According to r2SCAN+rVV10, a t-ZrO₂ (100) slab in vacuum (P42/nmc, 5 cation layers) (Miller indices referred to a 3.6 × 3.6 × 5.2 Å cell, clean surface) (remark: not checked against measurements) has a mean cation–O bond length for 3-coordinate O at the surface of 2.17 Å and a mean QTAIM charge of surface O with 3 nearest-neighbour cations of -1.32 e.